WTaRu6 intermetallic (P-6m2)
functional: PET-MAD-S 1.6 (machine-learned potential)
shear modulus (Hill average): 97.48 GPa
Young's modulus (Hill average): 258.6 GPa
elastic constant C11: 362.1 GPa
elastic constant C12: 202.4 GPa
elastic constant C13: 158.8 GPa
elastic constant C33: 481.5 GPa

NaGaGeO4 (I-4)
functional: MACE-MPA-0 (machine-learned potential)
shear modulus (Hill average): 24.78 GPa
Young's modulus (Hill average): 63.33 GPa
elastic constant C11: 88.78 GPa
elastic constant C12: 26.90 GPa
elastic constant C13: 37.85 GPa
elastic constant C33: 53.28 GPa

Ba2Cu2SSe2 (C2/m)
functional: PBEsol
shear modulus (Hill average): 25.96 GPa
Young's modulus (Hill average): 67.13 GPa
Poisson's ratio (Hill average): 0.293
longitudinal speed of sound in a polycrystal: 3.842 km/s
transverse speed of sound in a polycrystal: 2.079 km/s
elastic Debye temperature: 241.6 K

Pd7Cu intermetallic (Fm-3m)
functional: EAM (force field)
shear modulus (Hill average): 50.76 GPa
Young's modulus (Hill average): 139.7 GPa
elastic constant C11: 226.4 GPa
elastic constant C12: 169.5 GPa
elastic constant C44: 74.75 GPa
Poisson's ratio (Hill average): 0.376